Calculated properties

Ge–H bond of Ge(SiH$_3$)$_3$–H, a SiGe cluster model, cleaved by HF$_2$⁻ with NH$_4$⁺ in water, 3 further explicit waters, etchant at 1 mol/L, its parts already together, direct path with no adduct by ωB97M-V/SMD//B3LYP-D4 (remark: this method missed its lab check; ωB97M-V's barriers for Ge and SiGe are far above those from measured etch rates) -> gas-phase electronic part of the Gibbs energy barrier at 25 °C 111.0 kJ/mol, continuum solvation part of the Gibbs energy barrier at 25 °C -24.4 kJ/mol, zero-point part of the Gibbs energy barrier at 25 °C -0.7 kJ/mol, thermal enthalpy part of the Gibbs energy barrier at 25 °C 3.6 kJ/mol, entropic (-TΔS) part of the Gibbs energy barrier at 25 °C 45.9 kJ/mol
aqueous Sn–N bond cleavage by H$_2$O$_2$ (O–O bond intact) in the Sn(OH)$_3$-NHSn(OH)$_3$ cluster model of an oxidized tin nitride surface, 3 further explicit waters, etchant at 1 mol/L, a path on which the metal first binds the new group by ωB97M-V/SMD//B3LYP-D4 (remark: this method missed its lab check; the metal has fewer neighbors than in many solids, so may react far more easily than its film; the metal may hold too few waters; ωB97M-V's barriers on metals are below measured ones; forms with a further bridge, which can be much lower, were left out) -> gas-phase electronic part of the Gibbs energy barrier at 25 °C 136.1 kJ/mol, continuum solvation part of the Gibbs energy barrier at 25 °C -62.5 kJ/mol, zero-point part of the Gibbs energy barrier at 25 °C -9.9 kJ/mol, thermal enthalpy part of the Gibbs energy barrier at 25 °C 2.3 kJ/mol, entropic (-TΔS) part of the Gibbs energy barrier at 25 °C -6.9 kJ/mol
oxidation by aqueous H$_2$O$_2$ of the Si–Si bond in silicon modeled as a SiH(SiH$_3$)$_2$–SiH$_3$ cluster, 4 further explicit waters, etchant at 1 mol/L, multistep oxidation by ωB97M-V/SMD//B3LYP-D4 (remark: this method missed its lab check) -> gas-phase electronic part of the Gibbs energy barrier at 25 °C 84.8 kJ/mol, continuum solvation part of the Gibbs energy barrier at 25 °C -7.2 kJ/mol, zero-point part of the Gibbs energy barrier at 25 °C 1.8 kJ/mol, thermal enthalpy part of the Gibbs energy barrier at 25 °C -2.4 kJ/mol, entropic (-TΔS) part of the Gibbs energy barrier at 25 °C 57.8 kJ/mol
aqueous cleavage of the Ti-N bond of Ti(OH)3-NHTi(OH)3 (a cluster model of the oxidised surface of a nitride of Ti) by HF2⁻ with NH4⁺, 3 further explicit waters, etchant at 1 mol/L, its parts already together, a path on which the metal first binds the new group by ωB97M-V/SMD//B3LYP-D4 (remark: this method missed its lab check; rough, as its top isn't a saddle; the metal has fewer neighbors than in many solids, so may react far more easily than its film; the metal may hold too few waters; ωB97M-V's barriers on metals are below measured ones; forms with a further bridge, which can be much lower, were left out) -> gas-phase electronic part of the Gibbs energy barrier at 25 °C 44.6 kJ/mol, continuum solvation part of the Gibbs energy barrier at 25 °C -15.1 kJ/mol, zero-point part of the Gibbs energy barrier at 25 °C -6.8 kJ/mol, thermal enthalpy part of the Gibbs energy barrier at 25 °C -1.0 kJ/mol, entropic (-TΔS) part of the Gibbs energy barrier at 25 °C 1.8 kJ/mol
Si–Si scission by aqueous HF/H$_3$O⁺ in SiHF$_2$-SiH$_3$ (Si cluster model), 3 further explicit waters, etchant at 1 mol/L, its parts already together, associative path by ωB97M-V/SMD//B3LYP-D4 (remark: this method missed its lab check) -> gas-phase electronic part of the Gibbs energy barrier at 25 °C 199.1 kJ/mol, continuum solvation part of the Gibbs energy barrier at 25 °C -151.5 kJ/mol, zero-point part of the Gibbs energy barrier at 25 °C 12.0 kJ/mol, thermal enthalpy part of the Gibbs energy barrier at 25 °C 1.3 kJ/mol, entropic (-TΔS) part of the Gibbs energy barrier at 25 °C 49.4 kJ/mol
aqueous cleavage of the Si-C bond of SiF3-CH=CH2 (a cluster model of a low-k film, as made or after a plasma) by water, 3 further explicit waters, in pure water, associative path by ωB97M-V/SMD//B3LYP-D4 (remark: this method missed its lab check) -> gas-phase electronic part of the Gibbs energy barrier at 25 °C 111.4 kJ/mol, continuum solvation part of the Gibbs energy barrier at 25 °C -36.0 kJ/mol, zero-point part of the Gibbs energy barrier at 25 °C -3.8 kJ/mol, thermal enthalpy part of the Gibbs energy barrier at 25 °C -2.4 kJ/mol, entropic (-TΔS) part of the Gibbs energy barrier at 25 °C 48.5 kJ/mol
the aqueous cleavage of the Si-C bond of Si(OSiH3)(OH)2-CH3 (a cluster model of a low-k organosilicate) by water (helped by ethylenediamine), 3 further explicit waters, etchant at 1 mol/L, associative path by ωB97M-V/SMD//B3LYP-D4 (remark: this method missed its lab check) -> gas-phase electronic part of the Gibbs energy barrier at 25 °C 72.8 kJ/mol, continuum solvation part of the Gibbs energy barrier at 25 °C 13.1 kJ/mol, zero-point part of the Gibbs energy barrier at 25 °C 5.4 kJ/mol, thermal enthalpy part of the Gibbs energy barrier at 25 °C -2.3 kJ/mol, entropic (-TΔS) part of the Gibbs energy barrier at 25 °C 58.9 kJ/mol
the aqueous cleavage of the Si-N bond of Si(NH2)3-NH2 (a cluster model of silicon nitride) by acid hydrolysis with H3O⁺, no further explicit waters, etchant at 1 mol/L, associative path by ωB97M-V/SMD//B3LYP-D4 (remark: this method missed its lab check; with so few waters the barrier may be far off; ωB97M-V's Si-N barriers are far below those from measured etch rates) -> gas-phase electronic part of the Gibbs energy barrier at 25 °C 29.7 kJ/mol, continuum solvation part of the Gibbs energy barrier at 25 °C 25.5 kJ/mol, zero-point part of the Gibbs energy barrier at 25 °C -3.2 kJ/mol, thermal enthalpy part of the Gibbs energy barrier at 25 °C -5.8 kJ/mol, entropic (-TΔS) part of the Gibbs energy barrier at 25 °C 16.0 kJ/mol